Calculated properties

We ran rev-vdW-DF2//r2SCAN+rVV10 on the reaction Ni(NMe2)* + F* + HNMe2(g) → Ni(NMe2)2* + HF(g) at a top Ni atom (originally bonded to 5 F) on (110) surface of NiF2 (1.20 nm² cell) (remark: not checked against measurements; its electronic state is in doubt) and found that its reaction energy of the ligand's uptake is 0.94 eV.
We ran RPBE//r2SCAN+rVV10 on the reaction Zr(acac)3* + F* + Sn(acac)2(g) → Zr(acac)4* + SnF(acac)(g) at a top Zr atom (originally bonded to 6 F; already out on the surface, 6.4 Å from its lattice site) on fluorinated m-ZrO2(-111) with 18.0 F/nm² (in a rebuilt form of the surface, 1.33 nm² cell) (remark: not checked against measurements; a state may be metastable; crowded by its periodic images; the surface has many rebuilt forms, and lower ones may exist; the surface is metastable, as it has a lower form) and found that its reaction energy of the ligand's uptake is 1.58 eV.
When the reaction Zr(OCH3)2* + F* + CH3OH(g) → Zr(OCH3)3* + HF(g) at a top Zr atom (originally bonded to 6 F) on β-ZrF4 (-111) facet (1.80 nm² cell) is calculated with r2SCAN+rVV10 (remark: not checked against measurements; a state may be metastable), the reaction energy of the ligand's uptake is 0.41 eV.
When the reaction Ga(NMe2)* + F* + HNMe2(g) → Ga(NMe2)2* + HF(g) at a top Ga atom (originally bonded to 6 F) on GaF3 (01-12) facet at its site of sixfold coordination (2.01 nm² cell) is calculated with rev-vdW-DF2//r2SCAN+rVV10 (remark: not checked against measurements; a state may be metastable), the reaction energy of the ligand's uptake is 0.32 eV.
We ran r2SCAN+rVV10 on the reaction AlCl3* + N2H4(g) → AlCl3(N2H4)* at a top Al atom (originally bonded to 3 O) on bare (0001) surface of α-Al2O3 (1.37 nm² cell) (remark: not checked against measurements; a state may be metastable) and found that its reaction energy of the ligand's uptake is 0.97 eV.
We ran rev-vdW-DF2//r2SCAN+rVV10 on the reaction AlI* + F* + SiI4(g) → AlI2* + SiFI3(g) at a top Al atom (originally bonded to 5 F) on (11-20)-oriented α-AlF3 (1.39 nm² cell) (remark: not checked against measurements; a state may be metastable) and found that its reaction energy of the ligand's uptake is 0.45 eV.